Relaxed structures from a DFT study of RuCp2 adsorbed on hydroxylated bixbyite Y2O3(111), with 3.1 bridging OH per nm²

They can include metastable forms and reference structures, such as a clean host or a free molecule. Learned potentials proposed many of the starting structures, and made any amorphous part.

A slab (C10H22O78RuY48), relaxed in r2SCAN+rVV10 with the first 49 atoms held:
159
Lattice="14.9658 0 0 -7.4829 12.9608 0 0 0 32" pbc="T T F"
H -1.825 3.313 5.002
H 5.525 9.718 5.001
H -3.696 12.884 5
H 0.259 6.599 5.153
H -1.896 9.438 5.152
H 1.629 9.884 5.155
O -1.912 3.443 5.949
O 5.454 9.578 5.948
O -3.539 12.895 5.947
O 0.044 6.606 6.089
O -1.782 9.615 6.089
O 1.737 9.692 6.09
O 3.625 6.319 6.573
O -3.821 6.657 6.573
O 0.195 12.936 6.573
O 10.947 0.073 6.771
O 9.253 3.142 6.771
O 2.075 3.438 6.77
O 5.58 3.372 6.772
O 7.615 6.438 6.772
O 9.425 9.44 6.77
Y -1.958 5.545 7.085
Y 3.656 8.487 7.086
Y -1.699 11.879 7.085
Y 3.739 2.058 7.239
Y 7.326 2.067 7.162
Y 11.31 2.204 7.24
Y 9.509 5.306 7.162
Y 5.612 5.577 7.162
Y 7.397 8.688 7.24
Y 1.765 5.472 7.426
Y -0.001 8.637 7.362
Y -3.624 8.691 7.426
Y 1.857 11.748 7.427
Y 0.221 2.395 7.503
Y -5.519 11.567 7.505
Y 5.295 11.95 7.504
O 1.839 0.818 7.775
O 13.335 1.179 7.775
O 7.274 10.954 7.776
O 5.481 0.798 8.087
O 11.531 4.343 8.086
O -0.264 4.528 8.118
O 5.435 7.81 8.087
O 3.69 10.464 8.118
O -3.429 10.92 8.118
O -1.657 7.545 8.301
O 1.773 7.75 8.301
O -0.12 10.617 8.302
O 7.572 2.312 9.309
O 5.705 5.239 9.308
O 9.172 5.395 9.309
O 11.025 1.925 9.478
O 3.642 2.444 9.477
O 7.781 8.582 9.478
O 2.047 5.152 9.643
O -4.038 8.607 9.644
O 1.99 12.149 9.645
O 0.227 2.148 9.734
O -5.737 11.686 9.735
O 5.506 12.081 9.735
Y 2.099 0.948 10.11
Y 13.093 1.343 10.113
Y 7.254 10.664 10.114
Y 5.616 1.342 10.188
Y 10.991 4.186 10.187
Y 5.84 7.42 10.189
Y 0.004 4.324 10.327
Y -3.742 10.789 10.323
Y 3.734 10.801 10.323
Y 7.483 4.317 10.361
Y 9.129 1.212 10.488
Y 3.974 4.441 10.49
Y 1.88 7.288 10.532
Y 9.345 7.296 10.486
Y -2.096 7.682 10.538
Y 0.221 10.93 10.537
O -0.22 6.483 10.912
O 1.976 9.521 10.905
O -1.759 9.907 10.915
O 4.023 0.025 11.007
O 12.928 3.47 11.012
O 5.493 9.458 11.012
O 7.184 0.058 11.19
O 11.315 6.187 11.183
O 3.954 6.697 11.186
O 5.786 3.228 11.396
O 9.273 3.387 11.394
O 7.391 6.332 11.394
O 13.18 0.864 12.354
O 1.641 1.11 12.353
O 7.625 10.979 12.357
O 0.268 4.12 12.536
O -4.056 10.668 12.531
O 3.773 11.13 12.534
O 9.531 0.822 12.589
O 3.434 4.285 12.591
O 9.48 7.843 12.588
O 1.662 7.454 12.817
O -1.834 7.798 12.841
O 0.19 10.638 12.851
Y 2.182 9.649 13.139
Y -1.764 3.16 13.218
Y -0.188 6.242 13.169
Y 5.628 9.853 13.218
Y -1.994 10.008 13.159
Y -3.877 12.912 13.207
Y 7.481 12.959 13.289
Y 3.651 6.431 13.423
Y -3.739 6.576 13.405
Y 0.084 12.897 13.419
Y 9.352 3.047 13.546
Y 5.449 3.327 13.548
Y 7.643 6.571 13.545
Y 11.315 0.142 13.578
Y 1.948 3.09 13.582
Y 9.182 9.726 13.582
O 7.345 2.183 13.931
O -2.067 5.198 13.887
O 9.391 5.261 13.92
O 5.713 5.494 13.926
O 4.013 8.573 13.884
O -1.96 12.151 13.887
O 3.807 1.968 14.102
O 11.35 2.31 14.101
O 7.286 8.673 14.103
H -0.041 8.784 14.492
O -0.052 2.031 14.567
O 5.744 11.899 14.567
O -5.695 11.985 14.569
O 1.868 5.23 14.685
O -3.875 8.723 14.675
O 2.016 11.978 14.707
H -0.285 2.042 15.499
C 0.105 8.4 15.492
H 5.857 11.691 15.498
H -5.568 12.193 15.499
H 1.723 5.439 15.612
H -3.538 8.738 15.576
H 1.901 11.801 15.645
H -1.602 6.952 15.751
H -2.178 11.489 15.974
C -0.724 7.435 16.158
H 2.011 9.407 16.153
C 1.191 8.734 16.364
C -1.93 11.086 16.952
Ru -0.691 9.301 17.297
C -0.149 7.186 17.441
H -0.02 12.155 17.401
H -3.617 9.693 17.451
C 1.029 7.983 17.567
C -2.671 10.138 17.723
C -0.772 11.442 17.706
H -0.54 6.509 18.185
H 1.686 8.016 18.422
C -1.972 9.909 18.948
C -0.795 10.719 18.938
H -2.282 9.248 19.743
H -0.058 10.777 19.724

A slab (C10H22O78RuY48), relaxed in r2SCAN+rVV10 with the first 49 atoms held:
159
Lattice="14.9658 0 0 -7.4829 12.9608 0 0 0 32" pbc="T T F"
H -1.825 3.313 5.002
H 5.525 9.718 5.001
H -3.696 12.884 5
H 0.259 6.599 5.153
H -1.896 9.438 5.152
H 1.629 9.884 5.155
O -1.912 3.443 5.949
O 5.454 9.578 5.948
O -3.539 12.895 5.947
O 0.044 6.606 6.089
O -1.782 9.615 6.089
O 1.737 9.692 6.09
O 3.625 6.319 6.573
O -3.821 6.657 6.573
O 0.195 12.936 6.573
O 10.947 0.073 6.771
O 9.253 3.142 6.771
O 2.075 3.438 6.77
O 5.58 3.372 6.772
O 7.615 6.438 6.772
O 9.425 9.44 6.77
Y -1.958 5.545 7.085
Y 3.656 8.487 7.086
Y -1.699 11.879 7.085
Y 3.739 2.058 7.239
Y 7.326 2.067 7.162
Y 11.31 2.204 7.24
Y 9.509 5.306 7.162
Y 5.612 5.577 7.162
Y 7.397 8.688 7.24
Y 1.765 5.472 7.426
Y -0.001 8.637 7.362
Y -3.624 8.691 7.426
Y 1.857 11.748 7.427
Y 0.221 2.395 7.503
Y -5.519 11.567 7.505
Y 5.295 11.95 7.504
O 1.839 0.818 7.775
O 13.335 1.179 7.775
O 7.274 10.954 7.776
O 5.481 0.798 8.087
O 11.531 4.343 8.086
O -0.264 4.528 8.118
O 5.435 7.81 8.087
O 3.69 10.464 8.118
O -3.429 10.92 8.118
O -1.657 7.545 8.301
O 1.773 7.75 8.301
O -0.12 10.617 8.302
O 7.572 2.315 9.308
O 5.702 5.242 9.309
O 9.171 5.396 9.308
O 11.027 1.925 9.477
O 3.64 2.445 9.478
O 7.78 8.58 9.478
O 2.045 5.157 9.643
O -4.042 8.607 9.644
O 1.992 12.149 9.644
O 0.229 2.147 9.734
O -5.735 11.686 9.735
O 5.507 12.081 9.734
Y 2.102 0.946 10.113
Y 13.094 1.342 10.113
Y 7.256 10.664 10.11
Y 5.615 1.345 10.187
Y 10.992 4.188 10.188
Y 5.839 7.421 10.188
Y 0.007 4.321 10.324
Y -3.737 10.791 10.327
Y 3.734 10.802 10.323
Y 7.483 4.317 10.361
Y 9.132 1.214 10.485
Y 3.971 4.443 10.487
Y 1.875 7.299 10.537
Y 9.345 7.294 10.491
Y -2.109 7.684 10.533
Y 0.22 10.93 10.538
O -0.223 6.484 10.905
O 1.978 9.524 10.915
O -1.756 9.905 10.913
O 4.027 0.025 11.012
O 12.931 3.47 11.012
O 5.495 9.459 11.006
O 7.187 0.063 11.182
O 11.309 6.184 11.187
O 3.943 6.705 11.188
O 5.783 3.232 11.394
O 9.274 3.389 11.393
O 7.388 6.332 11.396
O 13.182 0.863 12.356
O 1.643 1.11 12.354
O 7.626 10.98 12.352
O 0.272 4.123 12.534
O -4.046 10.664 12.536
O 3.786 11.134 12.531
O 9.538 0.826 12.587
O 3.432 4.289 12.588
O 9.479 7.84 12.591
O -1.854 7.79 12.819
O 0.19 10.645 12.841
O 1.638 7.471 12.851
Y -0.215 6.242 13.14
Y -1.761 3.155 13.218
Y 2.183 9.678 13.159
Y 5.641 9.859 13.205
Y -1.981 9.999 13.17
Y -3.862 12.904 13.218
Y -7.481 12.959 13.289
Y 3.647 6.434 13.418
Y -3.736 6.578 13.423
Y 0.085 12.907 13.405
Y 9.355 3.052 13.544
Y 5.449 3.333 13.545
Y 7.643 6.573 13.548
Y 11.317 0.141 13.582
Y 1.952 3.085 13.578
Y 9.187 9.725 13.582
O 7.347 2.193 13.92
O -2.062 5.194 13.884
O 9.388 5.262 13.926
O 5.704 5.503 13.931
O 4.025 8.576 13.882
O -1.944 12.148 13.886
O 3.811 1.971 14.101
O 11.354 2.31 14.102
O 7.287 8.676 14.102
H 0.145 8.619 14.504
O -0.048 2.032 14.567
O 5.746 11.895 14.569
O -5.696 11.986 14.567
O 1.888 5.22 14.708
O -3.883 8.726 14.685
O 2.009 11.956 14.674
H -0.284 2.039 15.498
C -0.242 8.698 15.511
H 5.863 11.681 15.499
H -5.57 12.182 15.499
H 1.796 5.404 15.646
H -3.634 8.746 15.613
H 1.85 11.645 15.57
H -0.639 10.903 15.749
H 3.592 9.128 15.945
H -0.312 6.553 16.197
C -0.651 9.907 16.17
C -0.482 7.602 16.4
C 3.13 9.127 16.928
Ru 0.966 8.957 17.297
H 3.096 6.943 17.4
H 2.78 11.291 17.408
C -1.133 9.549 17.465
C -1.031 8.132 17.606
C 2.862 7.955 17.697
C 2.69 10.252 17.692
H -1.511 10.236 18.207
H -1.317 7.557 18.473
C 2.261 8.351 18.93
C 2.153 9.776 18.927
H 1.948 7.694 19.726
H 1.745 10.384 19.719
